DFT results

formula, functional, remark, thermochemical threshold energy at 0 K [eV]
the gas-phase dissociative electron attachment e⁻ + SeO2Br2 → SeO2Br + Br⁻, ωB97M-V//ωB97X-D3(BJ), not checked against measurements, -1.86